{"formula": "trigonal NiCuAl3", "sg": "P3m1, No. 156", "case": "(11-20) surface plane", "xc": "RPBE", "E_ad of H using RPBE [eV]": -0.20, "RPBE-calculated adsorption energy E_ads for OH [eV]": -1.07, "energy of adsorption of H minus that of OH using the Hammer–Hansen–Nørskov revised PBE (RPBE) functional [eV]": 0.87}